At the HSE06-D3(BJ)//r2SCAN+rVV10 level, the etch step (*Ge)(*Si)(*SiF)SiF + F(g) → (*Si)(*SiF)SiF2 + *Ge• (F• breaking the Si-Ge back bond, from the Si side; Ge in place of one of the site's Si neighbours) on silicon (100)-(2×1) with a single fluorine on each dimer atom (surface area of 1.18 nm² per cell) (remark: not checked against measurements; its electronic state is in doubt) shows a reaction energy ΔE$_{r}$ from the isolated reactants to the product of -3.58 eV.

According to optB88-vdW//rev-vdW-DF2, the step in which adsorbed OCHCH$_{2}$CO and adsorbed O react to give adsorbed OCCH$_{2}$CO and adsorbed OH on Ir(100) (remark: not checked against measurements) has an energy change of the surface reaction, each species adsorbed on its own of -0.52 eV.